First-principles data

quartz (silicon dioxide) (space group #154), Hf_Si-F_i associate, net spin 1 μB at charge 0 and 0 μB at charge -1, in a metastable form at charge 0 by HISS (remark: such values missed their lab check) => FWHM at 0 K of the luminescence from electron capture by a centre of charge 0 0.79 eV
wurtzite GaN (space group P63mc), As on N's site next to interstitial N, net spin 1 μB at charge +2 and 0 μB at charge +1 by DD-r2SCAN (remark: it has rearranged away from the named sites; one charge is never the lowest (negative U); the pair isn't bound at some charges; such values missed their lab check) => FWHM at 0 K of the luminescence from electron capture by a centre of charge +2 0.42 eV, emission FWHM at 0 K for hole capture in charge state +1 0.39 eV
C (carbon) (space group #227), Zr_C, net spin 1 μB at charge +1 and 0 μB at charge 0 by DFT-r2SCAN (remark: such values missed their lab check) => FWHM at 0 K of the luminescence from electron capture by a centre of charge +1 0.25 eV
A-type lanthanum(III) oxide, C_O, net spin 1 μB at charge +5 and 0 μB at charge +4, in a metastable form at charge +4 by DFT-HSE06 (remark: one charge is never the lowest (negative U); an unsure charge correction; such values missed their lab check) => FWHM at 0 K of the luminescence from electron capture by a centre of charge +5 0.52 eV
HfO2 (space group Pca21), W on Hf's site, net spin 0 μB at charge -4 and 1 μB at charge -5 by DD-r2SCAN (remark: one charge is never the lowest (negative U); an unsure charge correction; such values missed their lab check) => emission FWHM at 0 K for hole capture in charge state -5 0.50 eV
α-aluminium oxide, C_Al-V_O associate, net spin 0 μB at charge +1 and 1 μB at charge 0, in a metastable form at charge 0 by DD-r2SCAN (remark: one charge is never the lowest (negative U); such values missed their lab check) => FWHM at 0 K of the luminescence from electron capture by a centre of charge +1 0.85 eV, emission FWHM at 0 K for hole capture in charge state 0 0.87 eV
wurtzite zinc(II) oxide, As_O, net spin 1 μB at charge +4 and 0 μB at charge +3 by HISS (remark: it has rearranged away from the named sites; one charge is never the lowest (negative U); the same atoms are lower as another defect; an unsure charge correction; such values missed their lab check) => FWHM at 0 K of the luminescence from electron capture by a centre of charge +4 0.44 eV
β-silicon nitride (space group #176), C_Si-Hf_Si associate, net spin 0 μB at charge -2 and 1 μB at charge -3 by DD-r2SCAN (remark: it has rearranged away from the named sites; such values missed their lab check) => FWHM at 0 K of the luminescence from electron capture by a centre of charge -2 0.60 eV, emission FWHM at 0 K for hole capture in charge state -3 0.65 eV
C-type yttrium(III) oxide, Hf_Y, on the Y site with 6 O neighbours at a mean 2.28 Å, net spin 0 μB at charge +1 and 1 μB at charge 0, in a metastable form at charge +1 by DFT-HSE06 (remark: the host also self-traps holes; such values missed their lab check) => emission FWHM at 0 K for hole capture in charge state 0 0.56 eV
sphalerite zinc(II) selenide, As_Se, net spin 1 μB at charge 0 and 0 μB at charge -1 by HISS (remark: such values missed their lab check) => FWHM at 0 K of the luminescence from electron capture by a centre of charge 0 0.28 eV
bixbyite indium sesquioxide (space group #206), Re_In, on the In site with 6 O neighbours at a mean 2.19 Å, net spin 0 μB at charge +4 and 1 μB at charge +3 by DFT-HSE06 (remark: such values missed their lab check) => FWHM at 0 K of the luminescence from electron capture by a centre of charge +4 0.47 eV
3C-gallium(III) phosphide, Ta_Ga, net spin 0 μB at charge +2 and 1 μB at charge +1 by DD-r2SCAN (remark: such values missed their lab check) => FWHM at 0 K of the luminescence from electron capture by a centre of charge +2 0.15 eV, emission FWHM at 0 K for hole capture in charge state +1 0.15 eV
rutile TiO2 (space group P42/mnm), Fe on Ti's site, net spin 5 μB at charge -1 and 4 μB at charge -2 by HISS (remark: depends on the cell's size; the host also self-traps holes; such values missed their lab check) => emission FWHM at 0 K for hole capture in charge state -2 0.61 eV
4H-SiC (space group P63mc), Ti on Si's site next to a vacancy of Si, on the hexagonal site of Si and the quasi-cubic site of Si, net spin 3 μB at charge -1 and 2 μB at charge -2 by DFT-r2SCAN (remark: the same atoms are lower as another defect; the spin is unsure; such values missed their lab check) => FWHM at 0 K of the luminescence from electron capture by a centre of charge -1 0.31 eV, emission FWHM at 0 K for hole capture in charge state -2 0.35 eV
wurtzite aluminum nitride, Ir_Al, net spin 0 μB at charge +2 and 1 μB at charge +1 by DFT-r2SCAN (remark: such values missed their lab check) => FWHM at 0 K of the luminescence from electron capture by a centre of charge +2 0.51 eV
HfZrO4 (space group Pc), Ti on Hf's site, net spin 0 μB at charge 0 and 1 μB at charge -1 by DFT-HSE06 (remark: the host also self-traps holes; such values missed their lab check) => emission FWHM at 0 K for hole capture in charge state -1 0.54 eV